crystal  space group  method  remark  ΔE_f [eV atom⁻¹]
Ga₇P₃As₄  No. 160  DFT (PBEsol)  -  -0.35
In4GaAsSb4  Imm2  r2SCAN+D4  -  -0.23
MnZrS₃  No. 11  DFT (r2SCAN)  -  -1.47
ScFeO₃  No. 62  hybrid DFT (HSE06)  doubtful: it includes the strain energy of another functional's geometry  -2.66
CuGe₂P₃  No. 44  DFT (PBEsol)  -  -0.11
Ti₂In₂N  No. 166  hybrid DFT (HSE06)  doubtful: it includes the strain energy of another functional's geometry  -0.88
Sr₂Ca₂Pt₂Pd  No. 160  SOGGA11  -  -0.53
ZrRh₅In₄  No. 123  DFT (r2SCAN)  -  -0.61
CsKNa₂Mg₄Bi₄  No. 107  DFT (PBEsol)  -  -0.44
LaAuCuPt  No. 36  TM  doubtful: it includes the strain energy of another functional's geometry  -0.53
Ca2Ir2Ni  Immm  r2SCAN+rVV10  doubtful: it includes the strain energy of another functional's geometry  -0.38
Ge₂Sn₂SeSTe₂  No. 6  DFT (r2SCAN)  doubtful: it includes the strain energy of another functional's geometry  -0.19
ZrMo3C2N2  C2/m  mBEEF  doubtful: it includes the strain energy of another functional's geometry  -0.37
La₃Pt₂Ge₄  No. 12  DFT-LDA  doubtful: it includes the strain energy of another functional's geometry  -1.01
Cd3Se2Te  Fdd2  r2SCAN+D3(BJ)-ATM+SOC  doubtful: it includes the strain energy of another functional's geometry  -0.66
Mg₄Hf₄Sb₃As  No. 38  PET-OMat-S (machine-learned potential)  -  -0.42
CoRh₃Te₄Br₄  No. 160  hybrid DFT (HSE06)  doubtful: it includes the strain energy of another functional's geometry  -0.62
Zr₂Ti₂Fe₂As₃  No. 38  hybrid DFT (HSE06)  -  -0.55
Ti3CN2  Cmcm  N12  doubtful: it includes the strain energy of another functional's geometry  -1.39
Ti₄Ni₇AgAl₄  No. 215  hybrid DFT (HSE06)  -  -0.53
SnGe₈C  No. 8  BLYP  doubtful: it includes the strain energy of another functional's geometry  0.31
Na₅AuBrCl₃  No. 8  DFT (r2SCAN)  -  -1.65
Cu2Nb8O21  C2/m  MACE-MPA-0 (machine-learned potential)  -  -2.46
InGa₂N₂As  No. 156  hybrid DFT (HSE06)  doubtful: it includes the strain energy of another functional's geometry  -0.09